First-principles data

When rhombohedral In6AlP5As2 in R3m, No. 160 (+3% biaxial strain in the (0001) plane, other dimensions held) is calculated with PBEsol, the energy relative to the unstrained structure is 20.22 meV atom⁻¹ and the mean in-plane normal stress in the tension-positive convention is 4.123 GPa.
When rhombohedral Al2NP in R3m, No. 160 (-1% uniaxial strain along [1-100]) is calculated with PBEsol, the energy relative to the unstrained structure is 0.435 meV atom⁻¹ and the uniaxial stress (tension positive) is -1.183 GPa.
When tetragonal Sb2OSe2 in P4/nmm, No. 129 (-3% uniaxial strain along [100], other dimensions held) is calculated with PBE+D3(BJ), the energy relative to the unstrained structure is 8.852 meV atom⁻¹ and the uniaxial stress (tension positive) is -4.348 GPa.
When tetragonal SnPbSeTe in P4/mmm, No. 123 (-1.5% uniaxial strain along [001]) is calculated with PBEsol, the energy relative to the unstrained structure is 2.996 meV atom⁻¹ and the uniaxial stress (tension positive) is -2.180 GPa.
We ran PET-OMat-S+D3(BJ) (machine-learned potential) on cubic rubidium bromide (RbBr) in Pm-3m, No. 221 (+2% biaxial strain in the (001) plane, other dimensions held) and found that its energy relative to the unstrained structure is 3.545 meV atom⁻¹ and its mean in-plane normal stress in the tension-positive convention is 0.782 GPa.
We ran Stillinger-Weber (force field) on monoclinic ordered Hg0.25Zn0.75S in Pm, No. 6 (+1% biaxial strain in the (010) plane) and found that its energy relative to the unstrained structure is 1.453 meV atom⁻¹ and its mean in-plane normal stress in the tension-positive convention is 1.062 GPa.
When orthorhombic NiWMo2 in Cmm2, No. 35 (+1.6% uniaxial strain along [100]) is calculated with EAM (force field) (remark: doubtful: it relaxed to a cell whose proportions differ from the given one's by over 8%), the energy relative to the unstrained structure is 3.457 meV atom⁻¹ and the uniaxial stress (tension positive) is 4.623 GPa.
When SrTiO3 in R3m (+0.75% biaxial strain in the (11-20) plane) is calculated with PET-OMat-S+D3(BJ) (machine-learned potential), the energy relative to the unstrained structure is 1.231 meV atom⁻¹ and the mean in-plane normal stress in the tension-positive convention is 2.100 GPa.
When rhombohedral ordered InP0.4As0.6 in R3m, No. 160 (+1.5% biaxial strain in the (11-20) plane) is calculated with PBEsol, the energy relative to the unstrained structure is 4.225 meV atom⁻¹ and the mean in-plane normal stress in the tension-positive convention is 1.670 GPa.
We ran CHGNet 0.3.0 (machine-learned potential) on hexagonal chromium nitride (CrN) in P-6m2, No. 187 (+1.12% shear strain between [1-100] and [11-20]) and found that its energy relative to the unstrained structure is 0.215 meV atom⁻¹ and its shear stress τ is 0.726 GPa.
When ZnIn5 in R32 (-0.5% biaxial strain in the (0001) plane) is calculated with MACE-MPA-0 (machine-learned potential), the energy relative to the unstrained structure is 0.162 meV atom⁻¹ and the mean in-plane normal stress in the tension-positive convention is -0.205 GPa.
We ran rVV10 on hexagonal TiPBr in P-6m2, No. 187 (+0.75% biaxial strain in the (0001) plane) and found that its energy relative to the unstrained structure is 1.173 meV atom⁻¹ and its mean in-plane normal stress in the tension-positive convention is 1.046 GPa.
When NbP in I41md (-2% biaxial strain in the (110) plane) is calculated with PBEsol, the energy relative to the unstrained structure is 19.32 meV atom⁻¹ and the mean in-plane normal stress in the tension-positive convention is -10.09 GPa.
When orthorhombic zinc germanium nitride (+1.5% biaxial strain in the (001) plane) is calculated with PBE+D3+U, the energy relative to the unstrained structure is 5.398 meV atom⁻¹ and the mean in-plane normal stress in the tension-positive convention is 5.460 GPa.
We ran PBEsol on monoclinic ordered Si0.5Ge0.5 in Cc, No. 9 (-2% biaxial strain in the (010) plane) (remark: doubtful) and found that its energy relative to the unstrained structure is 9.929 meV atom⁻¹.
We ran PBE on cubic Hf3GeO8 in P-43m, No. 215 (-2% biaxial strain in the (111) plane) and found that its energy relative to the unstrained structure is 9.052 meV atom⁻¹ and its mean in-plane normal stress in the tension-positive convention is -6.540 GPa.
We ran MACE-MPA-0 (machine-learned potential) on orthorhombic In3As2Sb in Imm2, No. 44 (-2% uniaxial strain along [100]) and found that its energy relative to the unstrained structure is 2.073 meV atom⁻¹ and its uniaxial stress (tension positive) is -1.049 GPa.
When tetragonal In2MnSnTe4 in I-42m, No. 121 (+1.6% biaxial strain in the (001) plane, other dimensions held) is calculated with MACE-MPA-0 (machine-learned potential), the energy relative to the unstrained structure is 1.575 meV atom⁻¹ and the mean in-plane normal stress in the tension-positive convention is 0.469 GPa.
We ran EAM (force field) on hexagonal rhenium (Re) in P63/mmc, No. 194 (+1% uniaxial strain along [0001]) and found that its energy relative to the unstrained structure is 2.606 meV atom⁻¹ and its uniaxial stress (tension positive) is 5.680 GPa.
We ran PBE on tetragonal ordered Zn0.5Cd0.5Te in P-4m2, No. 115 (+3.6% biaxial strain in the (001) plane, other dimensions held) and found that its energy relative to the unstrained structure is 21.64 meV atom⁻¹ and its mean in-plane normal stress in the tension-positive convention is 2.677 GPa.
When Sb2Se2Te in R-3m (+3% biaxial strain in the (0001) plane, other dimensions held) is calculated with PET-OMAD-S+D3(BJ) (machine-learned potential), the energy relative to the unstrained structure is 15.32 meV atom⁻¹ and the mean in-plane normal stress in the tension-positive convention is 2.895 GPa.
When Pt3NiGeSi3 in Pm (+2% uniaxial strain along [001]) is calculated with PET-OMat-S (machine-learned potential), the energy relative to the unstrained structure is 2.839 meV atom⁻¹ and the uniaxial stress (tension positive) is 2.930 GPa.
When L12 Ni3Fe in Pm-3m (-1.5% biaxial strain in the (001) plane) is calculated with PET-OMat-S (machine-learned potential), the energy relative to the unstrained structure is 3.887 meV atom⁻¹ and the mean in-plane normal stress in the tension-positive convention is -3.868 GPa.
We ran PBEsol on hexagonal Y2ScAlO6 in P-6m2, No. 187 (+1% biaxial strain in the (0001) plane) and found that its energy relative to the unstrained structure is 1.996 meV atom⁻¹ and its mean in-plane normal stress in the tension-positive convention is 2.499 GPa.